Simulation summary

Crystal; Case; Functional; Remark; Final-state energy with products adsorbed, relative to reactants at infinite separation [eV]
clean Ru(0001); "reaction HfCl4 → HfCl3* + Cl* at a full inhibitor layer of pivalic acid (bound by tBuCOOH → C5H9O2* + ½ H2; 3.8 per nm²), 1.57 nm² supercell"; optB88-vdW//r2SCAN+rVV10; not checked against measurements; -1.25